With r²SCAN, we obtain for Na$_{2}$Mg$_{3}$F$_{8}$ in C2/m a shear modulus of 25 GPa and a modulus of elasticity in tension of 65 GPa.
With r2SCAN+U+rVV10, we obtain for tantalum oxide phosphate in Pnma (no spin) a shear modulus of 62.6 GPa and a modulus of elasticity in tension of 165 GPa.
With r²SCAN, we obtain for Na$_{2}$PtH$_{6}$ in Fm$\bar{3}$m a shear modulus of 18 GPa and a modulus of elasticity in tension of 44 GPa.
Calculations on NaTl$_{3}$F$_{6}$ in Fm$\bar{3}$m with r²SCAN yield a shear modulus of 18 GPa and a modulus of elasticity in tension of 48 GPa.
Calculations on LiHfPd in P4/nmm with r²SCAN yield a shear modulus of 41 GPa and a modulus of elasticity in tension of 103 GPa.
With r²SCAN, we obtain for Ca$_{3}$PI$_{3}$ in I4$_{1}$32 a shear modulus of 17 GPa and a modulus of elasticity in tension of 42 GPa.
With r²SCAN, we obtain for Y2Al3Si in P6/mmm (no spin) a shear modulus of 59 GPa and a modulus of elasticity in tension of 142 GPa.
Calculations on ZnTi$_{4}$N$_{3}$ in P6$_{3}$/mmc with r²SCAN yield a shear modulus of 126 GPa and a modulus of elasticity in tension of 312 GPa.
Calculations on MgCdTi$_{2}$O$_{6}$ in R3 with r²SCAN yield a shear modulus of 75 GPa and a modulus of elasticity in tension of 195 GPa.
Calculations on Zr$_{5}$Co$_{4}$Ni in P4/mmm with r²SCAN yield a shear modulus of 57 GPa and a modulus of elasticity in tension of 149 GPa.
With r²SCAN, we obtain for Y2P4O13 in C2221 a shear modulus of 36 GPa and a modulus of elasticity in tension of 94 GPa.
With r²SCAN, we obtain for post-perovskite CaPtO$_{3}$ a shear modulus of 81 GPa and a modulus of elasticity in tension of 209 GPa.
With r²SCAN, we obtain for MgBeS$_{2}$ in I$\bar{4}$2d a shear modulus of 36 GPa and a modulus of elasticity in tension of 93 GPa.
Calculations on Ni18MnO20 in I4/mmm with r2SCAN+U yield a shear modulus of 102 GPa and a modulus of elasticity in tension of 262 GPa.
With r²SCAN, we obtain for FeCo in Fd$\bar{3}$m a shear modulus of 110 GPa and a modulus of elasticity in tension of 279 GPa.
Calculations on Ca$_{5}$(BO$_{3}$)$_{3}$F in Cm with r²SCAN yield a shear modulus of 37 GPa and a modulus of elasticity in tension of 97 GPa.
With r2SCAN+U, we obtain for CaVO$_{2}$ in R$\bar{3}$m a shear modulus of 98 GPa and a modulus of elasticity in tension of 240 GPa.
Calculations on YRh$_{3}$B$_{2}$ in P6/mmm with r²SCAN yield a shear modulus of 113 GPa and a modulus of elasticity in tension of 291 GPa.
With r²SCAN, we obtain for Ti$_{8}$N$_{5}$ in P$\bar{4}$m2 a shear modulus of 105 GPa and a modulus of elasticity in tension of 271 GPa.
With r²SCAN, we obtain for Co$_{2}$VGa in Fm$\bar{3}$m a shear modulus of 108 GPa and a modulus of elasticity in tension of 277 GPa.
With r²SCAN, we obtain for δ-tripotassium hexafluoroaluminate a shear modulus of 14 GPa and a modulus of elasticity in tension of 38 GPa.
Calculations on NbVSi$_{4}$ in P2 with r²SCAN yield a shear modulus of 153 GPa and a modulus of elasticity in tension of 358 GPa.
Calculations on half-Heusler ScPdBi in F-43m with r²SCAN yield a shear modulus of 41 GPa and a modulus of elasticity in tension of 108 GPa.
Calculations on Li3Cu(CO3)(PO4) in P21/m with r2SCAN+U yield a shear modulus of 21 GPa and a modulus of elasticity in tension of 59 GPa.
With r²SCAN, we obtain for Li$_{4}$ZnN$_{2}$ in R$\bar{3}$m a shear modulus of 48 GPa and a modulus of elasticity in tension of 118 GPa.
With r²SCAN, we obtain for Ta$_{2}$MoOs in F$\bar{4}$3m a shear modulus of 117 GPa and a modulus of elasticity in tension of 307 GPa.
Calculations on InSnF$_{3}$ in Cm with r2SCAN+rVV10 yield a shear modulus of 8 GPa and a modulus of elasticity in tension of 19 GPa.
Calculations on Si3Te2S in P-3m1 with r2SCAN+rVV10 yield a shear modulus of 49 GPa and a modulus of elasticity in tension of 115 GPa.
Calculations on HfWN$_{2}$ in P4/mmm (no spin) with r²SCAN yield a shear modulus of 107 GPa and a modulus of elasticity in tension of 290 GPa.